DFT results

SrMgAuAg [R3m, No. 160], (11-20) surface, thickness t = 7.0 Å by PET-OMAD-S (machine-learned potential) -> surface formation energy 0.7 J/m²
GaAlNP [P3m1, No. 156], (11-20) surface, thickness t = 3.5 Å by PET-OMat-S (machine-learned potential) (remark: doubtful) -> surface formation energy 0.3 J/m²
YWC2 [Pnma], (110) surface, 4.3 Å film by HSE12s+SOC (remark: doubtful: it includes the strain energy of another functional's geometry) -> surface formation energy 2.2 J/m²
CaFeNiSi<sub>2</sub> [I-4m2, No. 119], (100) surface, thickness t = 9.7 Å by PET-OMat-S (machine-learned potential) -> surface formation energy 1.6 J/m²
Au<sub>8</sub>InSn<sub>2</sub> [C2/m, No. 12], (001) surface, thickness t = 12.9 Å by HSE06 (remark: doubtful: it includes the strain energy of another functional's geometry) -> surface formation energy 0.5 J/m²
Y<sub>2</sub>OS<sub>2</sub> [P2<sub>1</sub>/c, No. 14], (001) surface, thickness t = 13.4 Å by LDA (remark: doubtful: it includes the strain energy of another functional's geometry) -> surface formation energy 1.1 J/m²
Ba<sub>2</sub>Cu<sub>2</sub>BiS<sub>5</sub> [C2/m, No. 12], (010) surface, thickness t = 6.0 Å by HSE06 (remark: doubtful: it includes the strain energy of another functional's geometry) -> surface formation energy 0.6 J/m²
Eu<sub>2</sub>PI [R-3m, No. 166], (11-20) surface, thickness t = 8.5 Å by SevenNet-l3i5 (machine-learned potential) -> surface formation energy 0.6 J/m²
PtTe<sub>5</sub> [P2/m, No. 10], (100) surface, thickness t = 15.3 Å by r2SCAN -> surface formation energy 0.3 J/m²
Pt<sub>3</sub>Ni<sub>4</sub> [R-3m, No. 166], (11-20) surface, thickness t = 6.6 Å by r2SCAN -> surface formation energy 2.1 J/m²
ZnSeF [C2, No. 5], (100) surface, thickness t = 6.8 Å by r2SCAN -> surface formation energy 0.2 J/m²
ScAl<sub>2</sub>Si [I-4m2, No. 119], (100) surface, thickness t = 7.7 Å by r2SCAN -> surface formation energy 1.3 J/m²
BaCu<sub>2</sub>Si [P6<sub>3</sub>/mmc, No. 194], (10-10) surface, thickness t = 3.6 Å by optB88-vdW (remark: doubtful: it includes the strain energy of another functional's geometry) -> surface formation energy 1.1 J/m²
Ta<sub>2</sub>VMo<sub>3</sub> [P4/mmm, No. 123], (110) surface, thickness t = 8.9 Å by r2SCAN+SOC (remark: doubtful: it includes the strain energy of another functional's geometry) -> surface formation energy 2.8 J/m²
NbWMo4 [Cmm2], (100) surface, 9.5 Å film by r2SCAN+SOC (remark: doubtful: it includes the strain energy of another functional's geometry) -> surface formation energy 3.5 J/m²
Pt<sub>3</sub>Au<sub>2</sub>Cu<sub>4</sub> [C2/m, No. 12], (100) surface, thickness t = 12.0 Å by PET-MAD-S 1.6 (machine-learned potential) -> surface formation energy 1.7 J/m²
RuCuAl<sub>2</sub> [Fm-3m, No. 225], (110) surface, thickness t = 8.4 Å by r2SCAN+SOC (remark: doubtful: it includes the strain energy of another functional's geometry) -> surface formation energy 1.5 J/m²
Pd<sub>6</sub>Cu<sub>2</sub>Ge [P-62m, No. 189], (10-10) surface, thickness t = 18.8 Å by HSE03 (remark: doubtful: it includes the strain energy of another functional's geometry) -> surface formation energy 1.3 J/m²
Ca3InN3 [P63/m], (0001) surface, 12.5 Å film by r2SCAN -> surface formation energy 0.6 J/m²
YAgSe<sub>2</sub> [P-3m1, No. 164], (11-20) surface, thickness t = 12.1 Å by PBEsol -> surface formation energy 0.7 J/m²
BaScCuTe<sub>3</sub> [P2<sub>1</sub>/m, No. 11], (001) surface, thickness t = 9.2 Å by AM05 (remark: doubtful: it includes the strain energy of another functional's geometry) -> surface formation energy 0.3 J/m²
Au<sub>4</sub>Al<sub>3</sub> [I4/mmm, No. 139], (110) surface, thickness t = 9.8 Å by EAM (force field) -> surface formation energy 0.9 J/m²
TaW<sub>2</sub>Mo [Fm-3m, No. 225], (110) surface, thickness t = 6.7 Å by r2SCAN+SOC -> surface formation energy 3.4 J/m²
TaCo<sub>6</sub>Al<sub>5</sub> [Cmmm, No. 65], (010) surface, thickness t = 12.2 Å by MACE-MPA-0 (machine-learned potential) -> surface formation energy 1.8 J/m²
TaRh3 [P63/mmc], (0001) surface, 4.4 Å film by r2SCAN -> surface formation energy 2.4 J/m²
MgFe<sub>4</sub>Rh<sub>5</sub> [P4/mmm, No. 123], (110) surface, thickness t = 6.3 Å by HSE03 (remark: doubtful: it includes the strain energy of another functional's geometry) -> surface formation energy 2.1 J/m²
PtSi<sub>2</sub> [Pnnm, No. 58], (100) surface, thickness t = 11.3 Å by PBEsol -> surface formation energy 2.1 J/m²
Mn<sub>3</sub>Rh [Pm-3m, No. 221], (111) surface, thickness t = 4.1 Å by PBEsol -> surface formation energy 2.6 J/m²
ZrCoNiZn [F-43m, No. 216], (110) surface, thickness t = 4.2 Å by MACE-MPA-0 (machine-learned potential) -> surface formation energy 1.5 J/m²
Mg<sub>2</sub>ZrO<sub>4</sub> [C2/m, No. 12], (010) surface, thickness t = 6.6 Å by MACE-MPA-0 (machine-learned potential) -> surface formation energy 1.0 J/m²
TaNi<sub>4</sub>Ga [C2/m, No. 12], (010) surface, thickness t = 11.7 Å by PBEsol -> surface formation energy 2.7 J/m²
MnRh<sub>5</sub>Cu<sub>2</sub> [I4/mmm, No. 139], (100) surface, thickness t = 5.6 Å by r2SCAN -> surface formation energy 2.3 J/m²